Simulation summary

With r²SCAN+rVV10, we obtain for Me2S2 adsorbed on α-cristobalite SiO2(101) with 4.9 single silanols per nm² (molecular adsorbate, areal density 0.61 nm⁻²) a deformation energy of the surface of 0.14 eV, a deformation energy of the adsorbate of 0.01 eV, an interaction energy of the deformed adsorbate and surface of -0.75 eV and a nonlocal dispersion term of the adsorption energy of -0.23 eV.